Within vdW-DF2, 1,3-dimethylimidazol-2-ylidene adsorbed on bare Co(0001) (molecularly adsorbed at 1.19 per nm²) is found to have a shortest bond from adsorbate C to surface Co of 2.02 angstrom. Within rev-vdW-DF2, CH3C(CH)OH* on Al/Co-terminated CoAl(110) is found to have a shortest C–Co bond length between adsorbate and surface of 1.95 angstrom, a shortest C–Al bond length between adsorbate and surface of 2.19 angstrom, a shortest O–Al bond length between adsorbate and surface of 2.00 angstrom, a longest carbon-hydrogen bond length in the adsorbate of 1.12 angstrom, a longest C–C bond in the adsorbed species of 1.50 angstrom and a d_C–O of the adsorbed species of 1.48 angstrom. Within rev-vdW-DF2, Mo(CO)6 adsorbed on the clean Si-Co-Si-terminated CoSi2(111) surface (molecularly adsorbed at 0.91 per nm²) (remark: at best metastable, as a reacted form is lower in r2SCAN+rVV10) is found to have a shortest bond from adsorbate C to surface Co of 1.78 angstrom. CH3CCH2* on Co/Si-terminated CoSi(100) was studied in rev-vdW-DF2, where its shortest C–Co bond length between adsorbate and surface equals 2.08 angstrom, its shortest C–Si bond length between adsorbate and surface equals 1.90 angstrom, its longest carbon-hydrogen bond length in the adsorbate equals 1.10 angstrom and its longest C–C bond in the adsorbed species equals 1.51 angstrom.